FeNi4Cu2 in C2/m by GGA-PBEsol => aggregate compressional wave velocity VP 5.910 km/s, transverse wave speed cT in a polycrystalline solid 3.076 km/s, Debye temperature from elastic constants 464.6 K
SrSe (strontium selenide) in Pm-3m, constrained to the BaSe lattice by DFT-LDA => effective mass of electrons 0.38 m_e
Na2K2ZnBi2 in R-3m by PET-OMat-S (machine-learned potential) => formation enthalpy -0.29 eV atom⁻¹
Ru3Pd3Al5Sn in Cmm2, +0.5% biaxial strain in the (001) plane by MACE-MPA-0 (machine-learned potential) => elastic strain energy 0.630 meV atom⁻¹, mean biaxial stress (tension positive) 1.386 GPa
CuInBr4 in I-4 by PET-MAD-S 1.6 (machine-learned potential) => lowest zone-centre optic mode frequency (negative when imaginary) 46.90 cm^-1
NaBe2Zn2P3 in R-3m, R-3m ordered phase, 100% dissimilar pairs by PBE0-1/3 => strong optical absorption onset E_onset at 10 μm⁻¹ 3.522 eV, 589 nm reflectivity 23.23 %, refractive index at 589 nm 2.861, imaginary part of the refractive index at 589 nm 0.000, refractive index at 193 nm 3.418, imaginary part of the refractive index at 193 nm 2.447
Sr3As2 (strontium arsenide) in Fdd2 by TASK (remark: doubtful) => directional harmonic mean hole mass ⟨1/mh*⟩⁻¹ 1.729 m_e
ordered Co3PdSi0.5Ge1.5 in P3m1 by GGA-PBEsol => calculated VBM–CBM gap 0.00 eV
LuSb2O4Cl in P4/mmm by GGA-PBEsol => effective mass of electrons 0.25 m_e
ordered Rb1.5K0.5ZnPb in Pm, constrained to the Rb3KCd2Pb2 lattice by HSEsol => calculated VBM–CBM gap 0.33 eV
KAg2SbCl6 in R3 by GGA-PBEsol => V/N 29.1 A^3/atom
Ni8Ag in I4/mmm by DFT-LDA => magnetic moment 0.51 μ_B/atom
La2PdZnP2O2 in P-4m2 by MACE-MPA-0 (machine-learned potential) => formation enthalpy -1.93 eV atom⁻¹
Ga4C3 in R-3m by HSE (remark: doubtful: it includes the strain energy of another functional's geometry) => formation enthalpy 0.47 eV atom⁻¹
Al4B3P7 in Imm2, on the lattice of Al4B3As7 by SCAN (remark: doubtful) => effective mass of electrons 0.35 m_e
WTe3 in Cmcm, applied [001]–[100] shear of +5.4% by r²SCAN+rVV10 => average nearest-neighbor distance 2.778 Å, shortest W–neighbor distance in the first coordination shell 2.760 Å, maximum first-shell bond length around tungsten 2.897 Å